Simulation summary

With PBE, we obtain for trigonal ScTaP$_{2}$ (P$\bar{3}$m1) (remark: doubtful: it includes the strain energy of another functional's geometry) a heat of formation of -1.1 eV per atom.

With r²SCAN+D3(BJ), we obtain for monoclinic ordered Hf$_{0.75}$Zr$_{0.25}$S$_{1.25}$Se$_{0.75}$ (Cm) (biaxially strained by +1% in the (100) plane) an average electron effective mass of 0.62 mₑ.